Calculated properties

Calculations on MgCdTe2 [Amm2] (+2% uniaxial strain along [010]) with r²SCAN yield an onset of strong absorption (10 per μm) of 2.839 eV, a reflectance at 589 nm of 22.92 %, a refractive index at 589 nm of 2.825, an extinction coefficient at 589 nm of 0.173, a refractive index at 193 nm of 1.716 and an extinction coefficient at 193 nm of 2.488.